First-principles data

r²SCAN run on Sc₂AsS (R-3m) finished: ΔEf = -1.87 eV atom⁻¹
r²SCAN run on Sc8InS4 (I4/m) finished: ΔEf = -1.34 eV atom⁻¹
r²SCAN run on Ag₄TeS₅ (I4/m) finished: ΔEf = -0.04 eV atom⁻¹
r²SCAN run on tetragonal cesium bifluoride finished: ΔEf = -2.41 eV atom⁻¹ [experiment: formation enthalpy -903.9 kJ/mol (298.15 K)]
r²SCAN+rVV10 run on KGdGeS4 (P21) finished: ΔEf = -1.46 eV atom⁻¹
r²SCAN run on CaTiTeO₆ (P312) finished: ΔEf = -2.44 eV atom⁻¹
r²SCAN run on YbIn (Pm-3m) finished: ΔEf = -0.62 eV atom⁻¹
r²SCAN run on PdIn₆Ga₂O₈ (Fm-3m) finished: ΔEf = -1.63 eV atom⁻¹